1. anatase TiO₂ (I4₁/amd, no. 141), iron-for-titanium substitution, charge 0, spin 2, about D2d symmetry, nucleus: Ti with 6 O at 1.88 to 2.01 Å, 3.04 Å from the atom with the most spin, mean of 4 alike: HSE06 (remark: not checked against measurements) C_Q(⁴⁷Ti) 4.49 MHz, EFG asymmetry parameter η 0.23